DFT results

HSE predicts that a missing sulfur atom in S2 Ti1 [R-3m] (remark: further charges may be stable) has a double donor level (2+/+) above E_v of 0.64 eV, a double donor level (2+/+) below E_c of 0.02 eV, a donor level (+/0) above E_v of 0.66 eV and a donor ionization energy (+/0) of 0.00 eV.

r2SCAN with HSE06 band edges gives the beryllium self-interstitial in Be2 N3 P1 [Cmc21] a number of unpaired spins in charge state +2 of 0.00, a number of unpaired spins in charge state 0 of 0.00 and a number of unpaired spins in charge state -1 of 1.

r2SCAN+rVV10 gives a neutral missing sulfur atom in Hf1 S2 [R-3m] (S-rich) an energy of formation of 3.77 eV.

r2SCAN+rVV10 gives Ge1 P1 Te1 [Pnna] a theoretical E_g (1L) of 1.56 eV, a theoretical minimum direct band gap of the monolayer of 1.62 eV and a theoretical monolayer band gap with spin-orbit coupling of 1.54 eV.

r²SCAN gives a neutral missing strontium atom in B6 O16 Si2 Sr3 [P-1] (site 1a at 0 0 0, Sr-rich) an unrelaxed defect formation energy of 11.80 eV and a change in total magnetic moment of 2 μ_B.

r2SCAN with HSE06 band edges predicts that a missing barium atom in Ba4 O10 Zr3 [I4/mmm] (site 4e at 0 0 0.3, in the growth that favours it most) (remark: further charges may be stable) has a defect formation energy ΔH_D,q (q = +2, E_F = E_V) of 3.71 eV, a defect formation energy ΔH_D,q (q = 0, E_F = E_V) of 4.42 eV, a defect formation energy ΔH_D,q (q = -1, E_F = E_V) of 4.62 eV and a defect formation energy ΔH_D,q (q = -2, E_F = E_V) of 5.48 eV.

HSE predicts that ordered AgInSe1.5S0.5(20-1) surface [C2] (terminated by Ag over S, from the bulk band edges) has an EA of 4.92 eV.

r²SCAN predicts that P4 Ru6 Sc1(10-10) surface [P-6m2] (terminated by a half layer of Ru over 2 Ru) has an electron work function of 4.66 eV.

r2SCAN with HSE06 band edges gives P vacancy in Cu4SiP8 [I41/a] (site 16f at 0.15 0.48 0.1) (remark: further charges may be stable) an emission bandwidth at 300 K for hole capture by a center of charge -2 of 0.25 eV.

r²SCAN predicts that a neutral missing palladium atom in Ca1 Pd1 Rh1 Y1 [F-43m] (Pd-rich) has an unrelaxed defect formation energy of 1.42 eV and a change in total magnetic moment of 0.0 μ_B.

r²SCAN predicts that a neutral missing calcium atom in Ca2 N3 Nb1 [C2/c] (Ca-rich) has an unrelaxed defect formation energy of 6.84 eV.

r2SCAN+U predicts that a neutral missing cesium atom in ordered Cs2K0.5Li0.5FeF6 [R-3m] (site 6c at 0 0 0.29, Cs-rich) has an energy of formation of 6.36 eV.